Calculated properties

Compound	Space group	Case	Theory	Volume per atom [Å³ per atom]
CrAu3	Pm-3m	+2% biaxial strain in the (001) plane	PET-OMat-S (machine-learned potential)	17.5
TaZrW₂C₃	R3m, rhombohedral	-	r²SCAN	12.3
TaWSSe₃	P3̄m1, trigonal	P = 8 GPa	r²SCAN+rVV10	18.6
MgHgZn2TeSe3	P1	-	r²SCAN	26.6